Simulation summary

Q: What does PBE give for a (1 0 0) slab of iron nickel silicide FeNiSi2 (P2_1) (4.5 Å thick) (remark: doubtful)?
A: The average nearest-neighbor distance is 2.291 angstrom, the film thickness measured between the outermost atomic centers is 2.752 angstrom and the minimum nearest-neighbour distance is 2.265 angstrom.

Q: What does PBEsol give for Ga2NP (11-20) (P3m1) (5.3 Å thick)?
A: The average nearest-neighbor distance is 2.002 angstrom, the film thickness measured between the outermost atomic centers is 4.315 angstrom and the minimum nearest-neighbour distance is 1.855 angstrom.

Task: estimate the PBE+D3(BJ) result for a 2D sheet of STeW (P6_3mc) (1-layer slab).
Answer: average nearest-neighbor distance 2.526 angstrom, vertical distance between the top and bottom atoms 3.408 angstrom and unit cell dimension a 3.329 angstrom

Task: estimate the PBEsol result for the (110) surface of TiSnSe4 (Imma) (10.4 Å film).
Answer: average nearest-neighbor distance 2.511 angstrom, film thickness measured between the outermost atomic centers 8.656 angstrom and minimum nearest-neighbour distance 2.400 angstrom

Task: estimate the r²SCAN+D3(BJ) result for a 2D sheet of bismuth sulfide (R-3m) (1-layer slab).
Answer: average nearest-neighbor distance 2.773 angstrom, vertical distance between the top and bottom atoms 6.617 angstrom and unit cell dimension a 4.005 angstrom

Task: estimate the PBEsol result for the (110) surface of Nb2CN (P4/mmm) (4.4 Å film).
Answer: average nearest-neighbor distance 2.162 angstrom, film thickness measured between the outermost atomic centers 2.430 angstrom and minimum nearest-neighbour distance 2.118 angstrom

Task: estimate the PBEsol result for a (1 0 0) slab of cerium cobalt silicide CeCo2Si2 (I4/mmm) (7.8 Å thick).
Answer: average nearest-neighbor distance 2.349 angstrom, film thickness measured between the outermost atomic centers 6.142 angstrom and minimum nearest-neighbour distance 2.187 angstrom

Task: estimate the PBE result for a (11-20) slab of Au3AgIn intermetallic (P3m1) (9.2 Å thick).
Answer: average nearest-neighbor distance 2.792 angstrom, film thickness measured between the outermost atomic centers 6.996 angstrom and minimum nearest-neighbour distance 2.745 angstrom